Within PBEsol, YAgTe2 (P-42_1m) is found to have an incompressibility of 46 GPa.
Within PBEsol, ordered W0.25Mo0.75P1.5Sb0.5 (Cm) is found to have an incompressibility of 170 GPa.